DFT results

r2SCAN meta-GGA predicts that a (10-10)-oriented surface of MAX-phase Ti2GaC (film 10.5 angstroms in thickness) has a surface energy of 2.75 J/m^2.

HSE06 hybrid DFT predicts that the (010) surface of La2YRhPd2Sn3 in Amm2 (6.5 Å film) (remark: doubtful: it includes the strain energy of another functional's geometry) has a surface energy of 1.14 J/m^2.

PET-OMat-S (machine-learned potential) gives the (010) surface of Pd5Au in C2/m (16.6 Å film) a surface energy of 1.52 J/m^2.

DFT (PBEsol) gives a (11-20)-oriented surface of KLaS2 in R-3m (film 4.2 angstroms in thickness) a surface energy of 0.59 J/m^2.

Stillinger-Weber (force field) gives a (010)-oriented surface of Cd4HgS3Se2 in Imm2 (film 10.5 angstroms in thickness) a surface energy of 0.81 J/m^2.

r2SCAN meta-GGA predicts that a (001)-oriented surface of SrCo4Ge6 in I-42m (film 12.8 angstroms in thickness) has a surface energy of 1.12 J/m^2.

r2SCAN meta-GGA predicts that the (110) surface of SrInP in P4/nmm (9.1 Å film) has a surface energy of 0.41 J/m^2.

EAM (force field) predicts that a (110)-oriented surface of MgPd8 in I4/mmm (film 11.7 angstroms in thickness) has a surface energy of 1.79 J/m^2.

PET-OMAD-S (machine-learned potential) gives a (100)-oriented surface of RbAgHgTe2 in C2/m (film 6.9 angstroms in thickness) a surface energy of 0.15 J/m^2.

mBEEF predicts that the (11-20) surface of ZnSe in R3m (10.0 Å film) (remark: doubtful: it includes the strain energy of another functional's geometry) has a surface energy of 0.33 J/m^2. In the lab, ZnSe (F-43m) shows a surface energy of 0.6 J/m² ((110) face, fracture energy, fracture experiments).

HSE12 predicts that the (100) surface of TaCo4Al3 in I4/mmm (10.2 Å film) (remark: doubtful: it includes the strain energy of another functional's geometry) has a surface energy of 1.95 J/m^2.

HISS predicts that the (110) surface of Ca5Au4Ge in P4/mmm (7.5 Å film) (remark: doubtful: it includes the strain energy of another functional's geometry) has a surface energy of 0.63 J/m^2.

r2SCAN meta-GGA predicts that the (100) surface of La5NiTe2 in Pbam (8.1 Å film) has a surface energy of 0.66 J/m^2.

DFT-LDA gives a (101)-oriented surface of Al4Si in I4/m (film 13.5 angstroms in thickness) (remark: doubtful: it includes the strain energy of another functional's geometry) a surface energy of 1.09 J/m^2.

PET-MAD-S 1.6 (machine-learned potential) gives a (110)-oriented surface of K2NaZnF6 in Fm-3m (film 5.9 angstroms in thickness) a surface energy of 0.53 J/m^2.

r2SCAN meta-GGA predicts that a (110)-oriented surface of Hf3Mn2Ag in P4/mmm (film 6.6 angstroms in thickness) (remark: doubtful: it includes the strain energy of another functional's geometry) has a surface energy of 1.83 J/m^2.

MACE-MPA-0 (machine-learned potential) gives a (001)-oriented surface of MgScZn3 in Cmcm (film 4.3 angstroms in thickness) a surface energy of 1.03 J/m^2.

r2SCAN meta-GGA predicts that a (100)-oriented surface of ScRh2Si2 in I4/mmm (film 3.9 angstroms in thickness) has a surface energy of 2.02 J/m^2.

HSE12 predicts that the (10-10) surface of Sr6ZnBi2 in P-62m (15.3 Å film) (remark: doubtful: it includes the strain energy of another functional's geometry) has a surface energy of 0.38 J/m^2.

vdW-DF-cx predicts that a (100)-oriented surface of Ba5Sr4 in I4/mmm (film 21.5 angstroms in thickness) (remark: doubtful: it includes the strain energy of another functional's geometry) has a surface energy of 0.69 J/m^2.

DFT (PBEsol) predicts that a (100)-oriented surface of Y2RuF2 in I4/mmm (film 5.2 angstroms in thickness) has a surface energy of 1.41 J/m^2.

r2SCAN meta-GGA gives a (110)-oriented surface of Mg3Y2Sc in P4/mmm (film 10.4 angstroms in thickness) a surface energy of 1.09 J/m^2.

HSE06 hybrid DFT predicts that a (110)-oriented surface of Y4NbN5 in I4 (film 10.6 angstroms in thickness) (remark: doubtful: it includes the strain energy of another functional's geometry) has a surface energy of 1.76 J/m^2.

DFT (PBEsol) gives the (10-10) surface of ScAl5N6 in P31m (4.8 Å film) a surface energy of 2.37 J/m^2.